Compound  Space group  Case  Functional  Closest barium–phosphorus distance, charge state +1 [Å]  Ba off-site displacement, q = +1 [Å]  Closest barium–phosphorus distance, charge state 0 [Å]  Ba off-site displacement, q = 0 [Å]  Closest barium–phosphorus distance, charge state -1 [Å]  Ba off-site displacement, q = -1 [Å]
zinc-blende BP  F-43m  Ba on B's site  r2SCAN  2.50  0.74  2.53  0.76  2.59  0.74